Calculated properties

cubic AgBi5Se8 (#216) (at 300 K) was studied in r2SCAN+rVV10, where its force from third-order IFCs as % of that from second-order IFCs at classical thermal displacements equals 24, its percentage of the inverse lifetime of heat-carrying phonons due to four-phonon collisions equals 10 and its off-diagonal contribution to lattice thermal conductivity in percent equals 39.

A15 Mo3Pt (#223) (at 300 K) was studied in r2SCAN meta-GGA, where its force from third-order IFCs as % of that from second-order IFCs at classical thermal displacements equals 14, its percentage of the inverse lifetime of heat-carrying phonons due to four-phonon collisions equals 4 and its off-diagonal contribution to lattice thermal conductivity in percent equals 5.

gamma-GaSe (at 300 K) was studied in r2SCAN+rVV10, where its force from third-order IFCs as % of that from second-order IFCs at classical thermal displacements equals 17, its percentage of the inverse lifetime of heat-carrying phonons due to four-phonon collisions equals 10 and its off-diagonal contribution to lattice thermal conductivity in percent equals 0.00.

half-Heusler NbIrSn (at 600 K) was studied in r2SCAN meta-GGA, where its force from third-order IFCs as % of that from second-order IFCs at classical thermal displacements equals 17, its percentage of the inverse lifetime of heat-carrying phonons due to four-phonon collisions equals 8 and its off-diagonal contribution to lattice thermal conductivity in percent equals 1.

monoclinic LiInW2O8 (#15) (at 300 K) was studied in r2SCAN meta-GGA, where its force from third-order IFCs as % of that from second-order IFCs at classical thermal displacements equals 14, its percentage of the inverse lifetime of heat-carrying phonons due to four-phonon collisions equals 7 and its off-diagonal contribution to lattice thermal conductivity in percent equals 11.

Within r2SCAN meta-GGA, trigonal BaTaSbO6 (#163) (at 300 K) is found to have a force from third-order IFCs as % of that from second-order IFCs at classical thermal displacements of 14, a percentage of the inverse lifetime of heat-carrying phonons due to four-phonon collisions of 7 and an off-diagonal contribution to lattice thermal conductivity in percent of 5.

Within r2SCAN meta-GGA, orthorhombic CaMg2ZnF8 (#65) (at 300 K) is found to have a force from third-order IFCs as % of that from second-order IFCs at classical thermal displacements of 21, a percentage of the inverse lifetime of heat-carrying phonons due to four-phonon collisions of 14 and an off-diagonal contribution to lattice thermal conductivity in percent of 10.

Within r2SCAN+U, trigonal BiFePtO6 (#163) (at 300 K) is found to have a force from third-order IFCs as % of that from second-order IFCs at classical thermal displacements of 15, a percentage of the inverse lifetime of heat-carrying phonons due to four-phonon collisions of 3 and an off-diagonal contribution to lattice thermal conductivity in percent of 2.

tetragonal InAsO4 (#141) (at 300 K) was studied in r2SCAN meta-GGA, where its force from third-order IFCs as % of that from second-order IFCs at classical thermal displacements equals 14, its percentage of the inverse lifetime of heat-carrying phonons due to four-phonon collisions equals 9 and its off-diagonal contribution to lattice thermal conductivity in percent equals 7.

hexagonal Ti3Al (#194) (at 300 K) was studied in r2SCAN meta-GGA, where its force from third-order IFCs as % of that from second-order IFCs at classical thermal displacements equals 12, its percentage of the inverse lifetime of heat-carrying phonons due to four-phonon collisions equals 4 and its off-diagonal contribution to lattice thermal conductivity in percent equals 2.

orthorhombic Ba2Bi2O7 (#74) (at 600 K) was studied in r2SCAN meta-GGA, where its force from third-order IFCs as % of that from second-order IFCs at classical thermal displacements equals 24, its percentage of the inverse lifetime of heat-carrying phonons due to four-phonon collisions equals 17 and its off-diagonal contribution to lattice thermal conductivity in percent equals 33.

monoclinic Ba3Hf2VO9 (#12) (at 300 K) was studied in r2SCAN+U, where its force from third-order IFCs as % of that from second-order IFCs at classical thermal displacements equals 14, its percentage of the inverse lifetime of heat-carrying phonons due to four-phonon collisions equals 6 and its off-diagonal contribution to lattice thermal conductivity in percent equals 9.